* rhombohedral Pt [R3̄m]: DFT (PBEsol) resistivity times mean free path, ρλ (in the basal plane) 3.808 10⁻¹⁶ Ω m², resistivity times mean free path, ρλ (along c) 5.812 10⁻¹⁶ Ω m²
* WC-type MoP, +0.5% biaxial strain in the (0001) plane: DFT (r2SCAN) resistivity times mean free path, ρλ (in the basal plane) 13.00 10⁻¹⁶ Ω m², resistivity times mean free path, ρλ (along c) 9.292 10⁻¹⁶ Ω m², energy relative to the unstrained cell 0.925 meV/atom, mean in-plane stress, positive in tension 1.972 GPa